DFT results

We ran rev-vdW-DF2 on a parallel bilayer of GaSe midway between AbbA BccB and AbbA CaaC stacking (sites lettered from the bottom, anions in capitals, in an applied vertical field D/ε0, positive upward, atoms held fixed) (remark: not checked against measurements) and found that its energy relative to AbbA BccB stacking at -2 V/nm is 14.68 meV per unit cell, its energy relative to AbbA BccB stacking at -1 V/nm is 14.54 meV per unit cell, its energy relative to AbbA BccB stacking at -0.4 V/nm is 14.45 meV per unit cell, its energy relative to AbbA BccB stacking at 0 V/nm is 14.39 meV per unit cell, its energy relative to AbbA BccB stacking at 0.4 V/nm is 14.32 meV per unit cell and its energy relative to AbbA BccB stacking at 1 V/nm is 14.20 meV per unit cell.
When a parallel bilayer of InSe midway between AbbA BccB and AbbA CaaC stacking (sites lettered from the bottom, anions in capitals, in an applied vertical field D/ε0, positive upward, atoms held fixed) is calculated with rev-vdW-DF2 (remark: not checked against measurements), the energy relative to AbbA BccB stacking at -2 V/nm is 19.85 meV per unit cell, the energy relative to AbbA BccB stacking at -1 V/nm is 19.85 meV per unit cell, the energy relative to AbbA BccB stacking at -0.4 V/nm is 19.83 meV per unit cell, the energy relative to AbbA BccB stacking at 0 V/nm is 19.81 meV per unit cell, the energy relative to AbbA BccB stacking at 0.4 V/nm is 19.77 meV per unit cell and the energy relative to AbbA BccB stacking at 1 V/nm is 19.71 meV per unit cell.